{"compound": "Sc4In3N7", "space_group": "R3", "system": "O substituting for N (site 2 of 3), 1 in 14", "method": "DFT-HSE06", "ΔE_sub [eV]": -1.65}
{"compound": "Cs3RbHg2Sn2", "space_group": "Pm", "system": "Ba substituting for Rb, 1 in 4", "method": "vdW-DF-C09", "remark": "doubtful: it includes the strain energy of another functional's geometry", "ΔE_sub [eV]": -0.39}
{"compound": "monoclinic In₅As₂Sb₃", "space_group": "Cm, no. 8", "system": "Se-for-Sb substitution (SeSb) (site 2 of 3), site fraction 1/9", "method": "DFT-HSE06", "remark": "doubtful", "ΔE_sub [eV]": -0.08}
{"compound": "NbRu2Al", "space_group": "Fm-3m", "system": "Ge substituting for Al, 1 in 8", "method": "DFT-r2SCAN", "ΔE_sub [eV]": 1.27}
{"compound": "tetragonal SrLaRu₂Ge₂", "space_group": "P4mm, no. 99", "system": "Ga-for-Ge substitution (GaGe) (site 1 of 2), site fraction 1/8", "method": "r²SCAN+SOC", "remark": "doubtful: it includes the strain energy of another functional's geometry", "ΔE_sub [eV]": 0.43}
{"compound": "AuIn2", "space_group": "Fm-3m", "system": "Mg substituting for Au, 1 in 8", "method": "MS-PBEl", "remark": "doubtful: it includes the strain energy of another functional's geometry", "ΔE_sub [eV]": 1.33}
{"compound": "GdNbO4", "space_group": "C2/c", "system": "Br substituting for O (3-fold site), 1 in 16", "method": "DFT-PBEsol", "ΔE_sub [eV]": 5.02}
{"compound": "trigonal Sn₃Ge₃Se₅Te", "space_group": "P3m1, no. 156", "system": "Pb-for-Sn substitution (PbSn) (site 2 of 3), site fraction 1/9", "method": "DFT-r2SCAN", "ΔE_sub [eV]": -0.41}
{"compound": "tetragonal perovskite SrHfO₃", "system": "Lu-for-Hf substitution (LuHf), site fraction 1/6", "method": "r²SCAN+rVV10", "remark": "doubtful: it includes the strain energy of another functional's geometry", "ΔE_sub [eV]": 3.29}
{"compound": "trigonal Be₃Zn₃SeTe₅", "space_group": "P3m1, no. 156", "system": "Bi-for-Te substitution (BiTe) (site 5 of 5), site fraction 1/15", "method": "DFT-r2SCAN", "ΔE_sub [eV]": 1.99}
{"compound": "tetragonal BaNb₇O₉", "space_group": "P4/mmm, no. 123", "system": "Cd-for-Nb substitution (CdNb) (site 1 of 3), site fraction 1/14", "method": "DFT-r2SCAN", "ΔE_sub [eV]": 2.78}